## ScF3(100) at its sixfold site, reaction Sc(HCOO)2* + F* → Sc vacancy + ScF(HCOO)2(g) at a top Sc atom (originally bonded to 6 F), 1.62 nm² cell
rev-vdW-DF2//r2SCAN+rVV10 results
remark: not checked against measurements; includes a rearrangement of the surface; the vacancy's form may be peculiar to r2SCAN+rVV10
E_des of the etch product: 4.61 eV

## chlorinated (-111) facet of m-HfO2 carrying 9.2 Cl per square nanometre, reaction Hf(acnac)* + 3 Cl* → Hf vacancy + HfCl3(acnac)(g) (acnac = 4-iminopent-2-en-2-olate) at a top Hf atom (originally bonded to 4 O and 3 Cl), 1.31 nm² slab cell
rev-vdW-DF2//r2SCAN+rVV10 results
remark: not checked against measurements; includes the strain of a crowded layer; may include a rearrangement of the surface
E_des of the etch product: 1.89 eV

## 5-fold site on the CrF3(01-12) surface, reaction Cr(hfac)3* → Cr vacancy + Cr(hfac)3(g) at a top Cr atom (originally bonded to 5 F), 1.27 nm² slab cell
rev-vdW-DF2//r2SCAN+rVV10 results
remark: not checked against measurements; a state may be metastable; crowded by its periodic images; includes a rearrangement of the surface; its electronic state is in doubt
E_des of the etch product: 1.99 eV

## fluorinated monoclinic ZrO2(-111) surface at a F coverage of 18.0 nm⁻², reaction Zr(CH3)3* + F* → Zr vacancy + ZrF(CH3)3(g) at a top Zr atom (originally bonded to 6 F; already out on the surface, 6.4 Å from its lattice site), surface: rebuilt, cell area: 1.33 nm²
HSE06-D3(BJ)//r2SCAN+rVV10 results
remark: not checked against measurements; the last uptake includes an O atom's return to its site; the surface has many rebuilt forms, and lower ones may exist; the surface is metastable, as it has a lower form
E_des of the etch product: 2.32 eV

## β-ZrF4(100) with one extra ZrF4 unit, reaction Zr(NMe2)3* + F* → ZrF(NMe2)3(g) at the added Zr atom (originally bonded to 6 F), 1.54 nm² slab cell
HSE06-D3(BJ)//r2SCAN+rVV10 results
remark: not checked against measurements
E_des of the etch product: 3.01 eV

## amorphous ZrF4, reaction ZrH* + 3 F* → Zr vacancy + ZrHF3(g) at a top Zr atom (originally bonded to 6 F), 1.39 nm² slab cell
rev-vdW-DF2//r2SCAN+rVV10 results
remark: not checked against measurements; one site of one small amorphous model
E_des of the etch product: 2.67 eV

## amorphous HfF4, reaction Hf(OCH3)4* → Hf vacancy + Hf(OCH3)4(g) at a top Hf atom (originally bonded to 6 F), 1.39 nm² slab cell
ωB97M-V//r2SCAN+rVV10 results
remark: not checked against measurements; a state may be metastable; one site of one small amorphous model
E_des of the etch product: 4.02 eV

## (01-12) surface of α-AlF3 at its hexacoordinate site, reaction Al(tfac)2* + F* → Al vacancy + AlF(tfac)2(g) (tfac = trifluoroacetylacetonate) at a top Al atom (originally bonded to 6 F), 1.92 nm² slab cell
HSE06-D3(BJ)//r2SCAN+rVV10 results
remark: not checked against measurements; a state may be metastable
E_des of the etch product: 5.14 eV

## CuCl2(001) facet, reaction Cu(SMe2)2* + 2 Cl* → Cu vacancy + CuCl2(SMe2)2(g) at a top Cu atom (originally bonded to 4 Cl), 1.67 nm² slab cell
RPBE//r2SCAN+rVV10 results
remark: not checked against measurements; a lower magnetic state may exist; a state may be metastable; its electronic state is in doubt
E_des of the etch product: -0.28 eV

## fluorinated alpha-Al2O3(0001), 10.2 F/nm², reaction Al(SCH3)* + 2 F* → Al vacancy + AlF2(SCH3)(g) at a top Al atom (originally bonded to 3 F and 3 O), surface: rebuilt, cell area: 1.37 nm²
RPBE//r2SCAN+rVV10 results
remark: not checked against measurements; the surface has many rebuilt forms, and lower ones may exist
E_des of the etch product: 3.20 eV

## amorphous HfOF2, reaction Hf(NMe2)* + 3 F* → Hf vacancy + HfF3(NMe2)(g) at a top Hf atom (originally bonded to 6 F), 1.39 nm² slab cell
HSE06-D3(BJ)//r2SCAN+rVV10 results
remark: not checked against measurements; one site of one small amorphous model
E_des of the etch product: 2.84 eV

## clean Y2O3(111) slab with the bixbyite structure, reaction YCl3(CH3CN)* + 3 H* (on O) → Y vacancy holding 3 H + YCl3(CH3CN)(g) at a top Y atom (originally bonded to 5 O), 1.94 nm² slab cell
ωB97M-V//r2SCAN+rVV10 results
remark: not checked against measurements; a state may be metastable
E_des of the etch product: 6.91 eV

## F-terminated bixbyite In2O3(111) (3.4 F nm⁻²), reaction In(tfac)2* + F* → In vacancy + InF(tfac)2(g) (tfac = trifluoroacetylacetonate) at a top In atom (originally bonded to 3 O and 3 F), 1.78 nm² slab cell
RPBE//r2SCAN+rVV10 results
remark: not checked against measurements; a state may be metastable
E_des of the etch product: 0.69 eV

## CoCl2(10-14) facet, reaction Co(OH)* + Cl* → Co vacancy + CoCl(OH)(g) at a top Co atom (originally bonded to 5 Cl), 1.49 nm² slab cell
r2SCAN+rVV10 results
remark: not checked against measurements
E_des of the etch product: 3.31 eV

## 5-fold site on the GaF3(01-12) surface, reaction Ga(OiPr)* + 2 F* → Ga vacancy + GaF2(OiPr)(g) at a top Ga atom (originally bonded to 5 F), 2.01 nm² slab cell
ωB97M-V//r2SCAN+rVV10 results
remark: not checked against measurements
E_des of the etch product: 5.04 eV

## bare (100) facet of NiO, reaction NiCl2(PMe3)2* + 2 H* (on O) → Ni vacancy holding 2 H + NiCl2(PMe3)2(g) at a top Ni atom (originally bonded to 5 O), 1.38 nm² slab cell
rev-vdW-DF2//r2SCAN+rVV10 results
remark: not checked against measurements; another spin state is close in energy
E_des of the etch product: 1.54 eV

## LaCl3(10-10) facet, reaction La(Me2amd)2* + Cl* → La vacancy + LaCl(Me2amd)2(g) (Me2amd = N,N'-dimethylacetamidinate) at a top La atom (originally bonded to 8 Cl), 1.96 nm² slab cell
r2SCAN+rVV10 results
remark: not checked against measurements
E_des of the etch product: 4.63 eV

## clean (110) facet of rutile-structured SnO2, reaction Sn(CF3COO)4* + 4 H* (on O) → Sn vacancy holding 4 H + Sn(CF3COO)4(g) at a top Sn atom (originally bonded to 5 O), 1.29 nm² slab cell
HSE06-D3(BJ)//r2SCAN+rVV10 results
remark: not checked against measurements; a state may be metastable; crowded by its periodic images; sensitive to the slab's thickness
E_des of the etch product: 3.90 eV